{"formula": "MgIn2O4", "sg": "P4122", "xc": "r²SCAN", "mean Bader effective charge QB of Mg [e]": 1.76, "mean Bader effective charge QB of In [e]": 1.90, "mean Bader effective charge QB of O [e]": -1.39}
{"formula": "Nb12SnSb3", "sg": "Pmmm", "xc": "r²SCAN", "Vzz(Sn) [×10²¹ V/m²]": 0.68, "tin electric field gradient (EFG) asymmetry parameter": 0.51}
{"formula": "MgHfO3", "sg": "Cmcm", "xc": "r2SCAN shifted to the HSE06 gap", "static index of refraction (electronic only)": 1.95, "electronic part of the relative permittivity (εel)": 3.81, "n(589 nm)": 1.99, "Δn(λ → ∞)": 0.041, "birefringence Δn at 589 nm": 0.048, "constringence": 40}
{"formula": "Ca2Ag2Zn15", "sg": "R-3m", "xc": "r²SCAN", "mean Bader effective charge QB of Ca [e]": 1.37, "mean Bader effective charge QB of Ag [e]": -0.35, "mean Bader effective charge QB of Zn [e]": -0.14}